Compound  Symmetry  System  Theory  Ionisation energy [eV]
BaGaGeH  P3m1  (11-20) surface, 4.3 Å film  r2SCAN meta-GGA  3.61